First-principles data

CaNb2O21P6 (C2/m)
functional: r2SCAN
energy separation ΔE to the next valence band: 0.00 eV

RbPrC2O6 (C2/c)
functional: r2SCAN
energy separation ΔE to the next valence band: 0.10 eV

C8H16Cu4I4S4 (P4/n)
functional: r²SCAN+rVV10
energy separation ΔE to the next valence band: 0.00 eV

LaK3Si2O7 (P6_3/mmc)
functional: r2SCAN
energy separation ΔE to the next valence band: 0.00 eV

W2Ti3O12 (Pbcn)
functional: r2SCAN
energy separation ΔE to the next valence band: 0.00 eV

gamma-TeO2
functional: r2SCAN
energy separation ΔE to the next valence band: 0.21 eV

C8H4ClNO2 (Pna2_1)
functional: r²SCAN+rVV10
energy separation ΔE to the next valence band: 0.00 eV

C15H17N3O4S (P21)
functional: r²SCAN+rVV10
energy separation ΔE to the next valence band: 0.00 eV

VTlK2Te4 (I-42m)
functional: r²SCAN+rVV10
energy separation ΔE to the next valence band: 0.03 eV

TaTe2Br6 (P-1)
functional: r²SCAN+rVV10
energy separation ΔE to the next valence band: 0.14 eV

CaThB2O6 (R-3)
functional: r2SCAN
energy separation ΔE to the next valence band: 0.13 eV

C10H12N4O5S (P1)
functional: r²SCAN+rVV10
energy separation ΔE to the next valence band: 0.75 eV